Simulation summary

## Si₂Cl₆ on Si(100)(2×1) with a single NH₂ and a single H on each dimer, the NH₂ groups aligned on one side of the row, molecularly adsorbed at 0.85 per nm²
ωB97M-V//r²SCAN+rVV10 results
remark: not checked against measurements
Ead (negative values indicate attraction to the surface): -0.75 eV

## adsorbed TiCl₄ on a bare α-Al₂O₃ (11̄02) surface, molecularly adsorbed at 0.82 per nm²
rev-vdW-DF2//r²SCAN+rVV10 results
remark: not checked against measurements
Ead (negative values indicate attraction to the surface): -2.63 eV

## HfCl₄ on the (101) surface of α-cristobalite SiO₂ carrying 4.9 F atoms per nm², molecularly adsorbed at 0.61 per nm²
rev-vdW-DF2//r²SCAN+rVV10 results
remark: not checked against measurements
Ead (negative values indicate attraction to the surface): -0.31 eV

## Pt(MeCp)Me3 adsorbed on amorphous HfO2 with 6.7 OH per nm², molecularly adsorbed at 0.84 per nm²
r²SCAN+rVV10 results
remark: not checked against measurements; one small patch, and a learned potential made the glass
Ead (negative values indicate attraction to the surface): -1.09 eV